Computed values

(110)-oriented ordered In0.5Ga0.5As0.5Sb0.5 surface (P2221, orthorhombic), 4.3 Å film by r²SCAN → γ_surf 0.4 J m-2
(110)-oriented CrNi5Zn4 surface (P4/mmm, tetragonal), 3.6 Å film by MACE-MPA-0 (machine-learned potential) → γ_surf 1.6 J m-2